DFT results

RbBiCr4O14 in P21/c, vacant bismuth site | r2SCAN with HSE06 band edges | transition level ε(3+/+) measured from the VBM 0.71 eV | transition level ε(3+/+) measured down from the CBM 2.71 eV | transition level ε(+/-) measured from the VBM 1.49 eV | transition level ε(+/-) measured down from the CBM 1.94 eV | transition level ε(-/3-) measured from the VBM 1.59 eV | transition level ε(-/3-) measured down from the CBM 1.83 eV
In2S3 in R-3c, sulfur antisite on the indium site | DD-RSH-CAM | transition level ε(+/0) measured from the VBM 1.45 eV | transition level ε(+/0) measured down from the CBM 0.12 eV | transition level ε(0/-) measured from the VBM 1.46 eV | transition level ε(0/-) measured down from the CBM 0.11 eV
2H-WSe2 in P63/mmc, chlorine incorporated on the selenium sublattice adjacent to oxygen incorporated on the selenium sublattice | r2SCAN | transition level ε(+/0) measured from the VBM 0.96 eV
Sr3Sn2O7 in Cmcm, vacant oxygen site, on the 4c site with fractional coordinates (0, 0.68, 0.25) | r2SCAN with HSE06 band edges (remark: further charges may be stable; The perfect crystal gains by a distortion that a defect or a carrier set off in another calculation, so it is probably unstable at 0 K, and these numbers are for the undistorted form) | transition level ε(2+/0) measured from the VBM 2.90 eV | transition level ε(2+/0) measured down from the CBM 1.19 eV